| Compound | Space group | Case | Functional | Remark | Result |
|---|---|---|---|---|---|
| the gas-phase reaction Al(iPr-amd)Cl2 → Al(CH3)Cl2 + CH3CH(CH3)NC(CH3)NCHCH3 | - | iPr-amd: N,N'-diisopropylacetamidinate | ωB97M(2)//PBE0-D3(BJ) | the same calculation in ωB97M-V missed its lab check on main-group barriers; the saddle lies below the separated products; a bond opens before this saddle, over an unknown barrier | enthalpy barrier at 298 K for one step 258.2 kJ/mol |
| reaction Ta((CH3)3CN)(N(CH3)2)2(NH3)* → Ta((CH3)3CN)(N(CH3)2)(NH3)* + N(CH3)2* on N-terminated ε-TaN(10-11) | - | - | rev-vdW-DF2 | this method missed its lab check; the barrier may be too low, as DFT didn't follow the whole path | activation barrier relative to the adsorbed reactant 0.67 eV |
| wurtzite AlN doped with Zr (6.25% of cation sites), charge-compensated by cation vacancies (2.08% of cation sites) | - | (0001) film, +1% epitaxial strain, one Al44Zr3N48 SQS supercell, single-domain state | DFT (LDA) | not checked against measurements | piezoelectric constant e33 2.44 C/m2; piezoelectric constant e31 -0.63 C/m2; piezoelectric constant e15 -0.26 C/m2; clamped-film piezoelectric coefficient e31,f -1.65 C/m2 |
| BaPt5 | P6/mmm | r2SCAN structure | DFT (r2SCAN) | - | ballistic conductance per unit area across the (0001) plane 0.598 ×10¹⁵ S/m²; ballistic conductance per unit area across the (10-10) plane 0.435 ×10¹⁵ S/m²; ballistic conductance per unit area across the (11-20) plane 0.444 ×10¹⁵ S/m²; ballistic conductance per unit area across the (10-11) plane 0.580 ×10¹⁵ S/m² |
| ferroelectric orthorhombic HfO2 | - | N_O–V_O complex, minimum-energy configuration at every charge state | hybrid DFT (HSE06) | the supercell may bias an open shell's anisotropy; its two charges lie on unlike sites or axes; a charge isn't stable at this strain; not checked against measurements | CTL (0/-1) referenced to the valence band edge, +2% in-plane biaxial strain on (001) 4.008 eV |
| gaseous CoHF2⁺ | - | rearranged, cation of: difluorohydridocobalt | ωB97M-V//ωB97X-D3(BJ) | - | spin multiplicity of the ground state 4 |
| clean Mo(110) | - | reaction MoCl5 → MoCl4* + Cl* at a full inhibitor layer of 1-hexyne (bound by BuCCH → C6H9* + ½ H2; 5.9 per nm²), less one molecule per cell,, 1.54 nm² surface unit cell | rev-vdW-DF2//r²SCAN+rVV10 | not checked against measurements; other bonds change too; the inhibitors move aside, over an unknown barrier | reaction energy to the adsorbed products, relative to the separated reactants -1.90 eV |
| monoclinic InGaZnO4 | P2/m | V_O–V_Zn complex, ordered-cation model, ground-state structure for each q | DD-r²SCAN | not checked against measurements | (+1/0) donor level above the valence band 1.17 eV; ∂(ε(+1/0) − E_VBM)/∂P -9 meV/GPa; ∂(E_CBM − ε(+1/0))/∂P 32 meV/GPa |
| hydrogen interstitial (H_i) in a-In-Ga-Zn-O with In:Ga:Zn = 2:1:2 | - | - | DD-PBE0 | a learned potential made the glass; not checked against measurements; some of its traps are shallow in r2SCAN, and may ionise in a larger cell | standard deviation among samples of the (+1/-1) adiabatic transition level, each charge's most stable site 0.11 eV |
| sapphire (Al2O3) | - | Ca_Al center, minimum-energy configuration at every charge state | hybrid DFT (HSE06) | not checked against measurements | V_rel (q = 0) 12.8 Å^3 |
| Si(CH2SiH3)(OH)2–NHSiH3 + H2O (aqueous Si–N cleavage, SiCN cluster model) | - | model with 3 extra explicit waters, reacting directly in pure water without forming an adduct | PBE0-D3(BJ)/SMD//B3LYP-D4 | this method missed its lab check; ωB97M-V's Si-N barriers are far below those from measured etch rates | effective activation Gibbs energy at 25 °C (maximum rise above the lowest preceding minimum, reactants included) 93.0 kJ/mol; log10 k (Eyring, per bond, k in s⁻¹, 25 °C, pure water) -3.5 |
| gaseous B2Br4 | - | name: diboron tetrabromide | ωB97M-V//ωB97X-D3(BJ) | - | ionization energy without geometry relaxation 10.08 eV; IP_ad 9.55 eV |
| clean Ir(111) | - | Ge atom (in Cl3Ge; bonded to 3 Cl, and to Ir of the surface) of reacted GeCl4 (split into Cl3Ge (on Ir) and Cl (on Ir)), surface coverage 0.98 nm⁻² | r²SCAN+rVV10 | other products may be lower | minimum Ge–Cl bond length 2.14 Å; maximum bond distance r_max(Ge–Cl) 2.30 Å; adsorbate–substrate bond distance d(Ge–Ir) 2.34 Å; height relative to the topmost heavy atom of the surface before adsorption 2.3 Å |
| freestanding ZrO2 membrane with (100) faces and 8 cation layers, derived from the tetragonal P42/nmc polymorph | - | H2O adsorbed on both surfaces at 3 per 37 Å² each, indexed to lattice parameters 3.6, 3.6 and 5.2 Å | LDA on r²SCAN+rVV10 geometries | the same calculation in r2SCAN+rVV10 missed its lab check | surface energy γ (mean of both faces, relative to the crystal and free H2O at 0 K) -0.46 J/m^2 |
| amorphous In-Ga-Zn-O (In:Ga:Zn = 5:1:3) | - | Zn atom (bonded to 4 O; 3.94 Å from the defect) at an O vacancy holding one H (charge +1; as H on metal; the missing O was bonded to 2 In, 1 Ga and 1 Zn; nearest metals Ga at 2.0 Å, In at 2.3 Å, In at 2.5 Å, Zn at 2.5 Å and In at 3.4 Å) | DFT (r2SCAN) | such values missed their lab check; a learned potential made the glass | ⁶⁷Zn quadrupole coupling constant (C_Q) 23.2 MHz; asymmetry ηQ of the quadrupole coupling tensor 0.70 |
| beta-Si3N4 | P6_3/m | Mg_Si center, charge -1, spin 1/2, about Cs symmetry, nucleus: N with 3 Si at 1.74 to 1.77 Å, 2.85 Å from the atom with the most spin, mean of 2 alike | r²SCAN on HSE06 geometries | in a test radical the isotropic part was over 25% off the all-electron value | isotropic ¹⁴N hfcc 7.43 MHz; dipolar hyperfine coupling T of ¹⁴N (A∥ = A_iso + 2T) 5.17 MHz |
| the gas-phase dissociative electron attachment e⁻ + Fe(PF3)2 → Fe(PF3) + PF3⁻ | - | - | B2GP-PLYP-D3(BJ)//ωB97X-D3(BJ) | not checked against measurements; spin-contaminated; a ground state's spin is unsure | minimum energy thermochemically required for the reaction at 0 K 1.34 eV |
| two-atom system of uncharged Y and Sn in free space | - | state: lowest found, energy reference: free atoms | scalar-relativistic PBE0 | not checked against measurements | interaction potential at an internuclear distance of 0.3 Å 11401.4 eV; interaction potential at an internuclear distance of 0.35 Å 7831.1 eV; interaction potential at an internuclear distance of 0.4 Å 5414.1 eV; interaction potential at an internuclear distance of 0.45 Å 3842.2 eV; interaction potential at an internuclear distance of 0.5 Å 2824.1 eV; interaction potential at an internuclear distance of 0.6 Å 1633.5 eV |
| Ca4In2N | I41/amd | r2SCAN structure | r²SCAN+SOC | - | mean Fermi velocity vF 4.94 ×10⁵ m/s |
| TMGa/Co(0001) (clean surface) | - | not dissociated, surface concentration 1.19E14 cm-2 | r²SCAN+rVV10 | this method missed its lab check; at best metastable, as a reacted form is lower in r2SCAN+rVV10 | E_ads (negative for stable adsorption) -1.22 eV |
| adsorbed SiCl4 on β-Ga2O3(010) after fluorination to 2.9 terminal plus 8.7 bridging F per nm² | - | coverage 0.73 per nm², reacted: split into SiCl3 (on F) and Cl (on Ga), 1 Si-Cl bond opened | rev-vdW-DF2//r²SCAN+rVV10 | not checked against measurements; the surface is metastable, as it has a lower form; other products may be lower | energy change on reactive adsorption of the gas-phase molecule (negative if exothermic) -1.21 eV |
| AlF adlayer on the Al/Ni-terminated NiAl(110) surface | - | 0.94 nm² surface supercell | RPBE//rev-vdW-DF2 | not checked against measurements; lies above a mixture of thinner and denser layers in rev-vdW-DF2 | mean adsorption energy per adsorbate at 4.3 per nm² (negative values mean binding) -1.90 eV; mean adsorption energy per adsorbate at 6.4 per nm² (negative values mean binding) -1.93 eV; mean adsorption energy per adsorbate at 11.7 per nm² (negative values mean binding) -1.79 eV |
| gaseous Sc(OMe)2⁺ | - | singlet, cation of: dimethoxoscandium | ωB97X-D3(BJ) | - | Hirshfeld charge q(Sc) 1.23 e; Hirshfeld charge on each methoxy ligand -0.11 e |
| a-SiO2 with a surface OH coverage of 4.1 per nm² | - | reaction O-H* + Hf(MeCp)2Me(OMe) → O-Hf(MeCp)2(OMe)* + CH4 (Hf(MeCp)2Me(OMe) = methoxo(methyl)bis(methylcyclopentadienyl)hafnium) at a full inhibitor layer of trimethoxy(propyl)silane (bound by Si(nPr)(OMe)3 + H* → SiC5H13O2* + CH4O; 2.8 per nm²), 1.45 nm² surface unit cell | rev-vdW-DF2//r²SCAN+rVV10 | not checked against measurements; a structure isn't fully relaxed; from a constrained structure, not a true saddle; one patch of a glass that a learned potential made; the slab has a lower form | TS energy relative to separated reactants 3.82 eV; Ea from the adsorbed state 4.48 eV; ETS(inhibited) − ETS(uninhibited), each at its best site 4.54 eV |
| polar orthorhombic (Pca21) ZrO2 with Ce on 6.25% of the cation sites | - | (001) film at +1% biaxial strain, one quasi-random Zr30Ce2O64 cell, uniform polarization reversal with the polar and spacer layers swapping roles | r²SCAN+rVV10 | - | volume per cation at the transition state 34.93 Å^3; calculated energy band gap (at the transition state) 2.59 eV |
| c-Ge (Fd-3m) at a substitutional Sb doping level of 3.4×10²⁰ cm⁻³ (atomic fraction 0.781%) | - | periodic arrangement of neutral dopant atoms, undoped bulk r2SCAN cell dimensions, without spin-orbit coupling, E_CBM evaluated at L | LAK on r²SCAN geometries | not checked against measurements; the sampled k-points may miss some valleys | EF − E_CBM of the pure host at equal electron concentration with a homogeneous compensating background charge 0.271 eV |
| amorphous gallium zinc oxide (1:1 Ga:Zn) with one O replaced by F | - | O site, first coordination shell in the undefected structure: 2 Ga (1.80, 1.83 Å) + 1 Zn (1.95 Å) | HISS | a learned potential made the glass; not checked against measurements; one site in one model | incorporation energy of ½F2 into the O vacancy (initial charge 0, final charge +1, Fermi energy at the CBM, negative if exothermic) -3.72 eV; incorporation energy of ½F2 into the O vacancy (initial charge +2, final charge +1, Fermi energy at the CBM, negative if exothermic) -5.81 eV |
| HCHO(ads) on Ru(10-11) | - | - | rev-vdW-DF2 | this method missed its lab check on binding energies | ΔG of adsorption at 200 °C and a pressure of 10 Pa, harmonic adsorbate model -0.67 eV; ΔG of adsorption at 300 °C and a pressure of 10 Pa, harmonic adsorbate model -0.40 eV; ΔG of adsorption at 400 °C and a pressure of 10 Pa, harmonic adsorbate model -0.14 eV |
| Al(CH3)3I* → Al(CH3)2I* + CH3* on the Al-terminated γ-TiAl (110) surface | - | - | rev-vdW-DF2 | this method missed its lab check; only an estimate, as no saddle converged; a reactant or product has no intact minimum; further bonds break past the saddle | activation barrier relative to the adsorbed reactant 0.42 eV |
| electron-induced cleavage of a free InH2(AsH3) molecule into neutral InH2, the AsH3⁺ fragment ion and 2 outgoing electrons | - | - | PBE0-D3(BJ)//ωB97X-D3(BJ) | not checked against measurements | minimum energy thermochemically required for the reaction at 0 K 10.00 eV |
| a 6-atom Cu cluster on monolayer 1T-SnS2 | - | lowest form found, unreacted with the surface | HSE06+D3(BJ)//r²SCAN+rVV10 | the same calculation in r2SCAN+rVV10 missed its lab check; a larger cell may hold a lower, longer shape; rests on an intact structure that is metastable against reacting with the surface | binding energy per atom relative to isolated adatoms (positive = bound) -0.09 eV; binding energy per atom relative to free atoms (positive = bound) 2.57 eV; binding energy relative to separate adsorbed clusters of 4 and 2 atoms (positive if bound) 0.60 eV |
| 3-atom Ir nanocluster on a bare rutile TiO2(110) support | - | most stable configuration found, no reaction with the surface | rev-vdW-DF2 | the same calculation in r2SCAN+rVV10 missed its lab check; depends on the slab's thickness | binding energy per atom relative to isolated adatoms (positive = bound) 1.79 eV; E_detach (one atom to an isolated adatom) 2.69 eV; energy per atom relative to the bulk metal 3.10 eV; binding energy per atom relative to free atoms (positive = bound) 4.61 eV |